First-principles data

Compound; Method; Remark; Result
gas-phase reaction [Ti(SH)4]2 → 2 Ti(SH)4; a collision-limit estimate on ωB97M(2)//PBE0-D3(BJ); not checked against measurements; "log10 of an upper bound on the high-pressure rate constant in s⁻¹ at 200 °C 10.0; log10 of an upper bound on the high-pressure rate constant in s⁻¹ at 300 °C 11.9"
gas-phase reaction SbMe2(iPr) → SbMe2 + iPr; a collision-limit estimate on CCSD(T)//PBE0-D3(BJ); not checked against measurements; "log10 of an upper bound on the high-pressure rate constant in s⁻¹ at 200 °C -5.5; log10 of an upper bound on the high-pressure rate constant in s⁻¹ at 300 °C -1.1; log10 of an upper bound on the high-pressure rate constant in s⁻¹ at 400 °C 2.0"
gas-phase reaction AuI → Au + I; a collision-limit estimate on CCSD(T)//PBE0-D3(BJ); not checked against measurements; "log10 of an upper bound on the high-pressure rate constant in s⁻¹ at 200 °C -10.5; log10 of an upper bound on the high-pressure rate constant in s⁻¹ at 300 °C -6.1; log10 of an upper bound on the high-pressure rate constant in s⁻¹ at 400 °C -3.1"
the gas-phase reaction CoCp2 → CoCp + Cp; a collision-limit estimate on ωB97M(2)//PBE0-D3(BJ); "not checked against measurements; far from the other functionals; a ground state's spin is unsure"; "log10 of an upper bound on the high-pressure rate constant in s⁻¹ at 200 °C -30.2; log10 of an upper bound on the high-pressure rate constant in s⁻¹ at 300 °C -21.5; log10 of an upper bound on the high-pressure rate constant in s⁻¹ at 400 °C -15.3"